Calculations on LuPb2 (space group P6/mmm) with r2SCAN meta-GGA yield an E_form of -0.12 eV/atom.